First-principles data

[PET-OMat-S (machine-learned potential)] AlB2-type chromium diboride, (0001) in-plane biaxial strain of +3%, no out-of-plane cell relaxation: lowest optical phonon frequency at Γ (imaginary shown as negative) = 386.5 1/cm
[MACE-MPA-0 (machine-learned potential)] Hg₂Zn₂SSe₂Te (space group Amm2, no. 38): lowest optical phonon frequency at Γ (imaginary shown as negative) = 19.85 1/cm
[MACE-MPA-0 (machine-learned potential)] FeBi₂ScO₆ (space group R3̄, no. 148): lowest optical phonon frequency at Γ (imaginary shown as negative) = 97.94 1/cm
[MACE-MPA-0 (machine-learned potential)] Bi₂Si₂O₇ (space group C2/m, no. 12): lowest optical phonon frequency at Γ (imaginary shown as negative) = 59.22 1/cm
[PET-OMat-S (machine-learned potential)] MoTaTi₂Ge₂ (space group Pmc2₁, no. 26): lowest optical phonon frequency at Γ (imaginary shown as negative) = 96.00 1/cm
[SevenNet-0 (machine-learned potential)] NbNiBa₄O₈ (space group Cmmm, no. 65): lowest optical phonon frequency at Γ (imaginary shown as negative) = 75.24 1/cm
[MACE-MPA-0 (machine-learned potential)] TiCe₂O₆ (space group P3̄m1, no. 164): lowest optical phonon frequency at Γ (imaginary shown as negative) = -166.0 1/cm
[DFT-PBEsol] PbSn₄ (space group P3̄m1, no. 164): lowest optical phonon frequency at Γ (imaginary shown as negative) = 18.16 1/cm
[DFT-PBEsol] LiScPb2O6 (space group R3): lowest optical phonon frequency at Γ (imaginary shown as negative) = 119.2 1/cm
[DFT-PBEsol] CdTeO₄ (cadmium tellurate) (space group Pmn2₁, no. 31): lowest optical phonon frequency at Γ (imaginary shown as negative) = 49.48 1/cm
[PET-OMat-S+D3(BJ) (machine-learned potential)] wurtzite indium(III) phosphide: lowest optical phonon frequency at Γ (imaginary shown as negative) = 49.64 1/cm
[Stillinger-Weber (force field)] HgZn₄S₄Te (space group Cm, no. 8): lowest optical phonon frequency at Γ (imaginary shown as negative) = 58.43 1/cm
[DFT-PBEsol] CrCa₆SO₇ (space group F4̄3m, no. 216): lowest optical phonon frequency at Γ (imaginary shown as negative) = 33.78 1/cm
[MACE-MPA-0 (machine-learned potential)] Co₆Pt₂Fe (space group C2/m, no. 12): lowest optical phonon frequency at Γ (imaginary shown as negative) = 95.45 1/cm
[PET-OMat-S (machine-learned potential)] BaSr2Cu4 (space group Immm): lowest optical phonon frequency at Γ (imaginary shown as negative) = 58.47 1/cm
[Stillinger-Weber (force field)] Zn₂Hg₄S₃Te₃ (space group P3m1, no. 156): lowest optical phonon frequency at Γ (imaginary shown as negative) = 24.37 1/cm
[PET-OMat-S (machine-learned potential)] Rh₃MnSc₂ (space group P3̄m1, no. 164): lowest optical phonon frequency at Γ (imaginary shown as negative) = 136.0 1/cm
[DFT-r2SCAN] BaAl4 (space group I4/mmm), -1.5% biaxial strain in the (001) plane: lowest optical phonon frequency at Γ (imaginary shown as negative) = 87.05 1/cm
[MACE-MPA-0 (machine-learned potential)] Ni₆HfAs (space group P4/mmm, no. 123): lowest optical phonon frequency at Γ (imaginary shown as negative) = 101.1 1/cm
[SevenNet-l3i5 (machine-learned potential)] SnPb₄SeTe₄ (space group I4/mmm, no. 139): lowest optical phonon frequency at Γ (imaginary shown as negative) = -84.80 1/cm
[PET-OMat-S (machine-learned potential)] Ru₇Zr (space group Fm3̄m, no. 225): lowest optical phonon frequency at Γ (imaginary shown as negative) = 13.45 1/cm
[DFT-PBEsol] GaAu₆Pd (space group I4/mmm, no. 139): lowest optical phonon frequency at Γ (imaginary shown as negative) = 45.56 1/cm
[MACE-MPA-0 (machine-learned potential)] NbScSrBaO₆ (space group R3, no. 146): lowest optical phonon frequency at Γ (imaginary shown as negative) = -50.18 1/cm
[DFT-PBEsol] Al₉NiRu₂Cu₄ (space group P4mm, no. 99): lowest optical phonon frequency at Γ (imaginary shown as negative) = -26.82 1/cm